First-principles data

Pb₄Mg₂S₅Se in Pmm2, substitutional F impurity at the S site (F(S)) (site 3 of 5), substituted fraction x = 1/20 by r2SCAN → lattice parameter a 3.926 Å, b 5.903 Å, cell length c 12.50 Å, mean dopant–neighbour distance over the 6 closest atoms 2.902 Å, relative change in volume per atom -0.719 %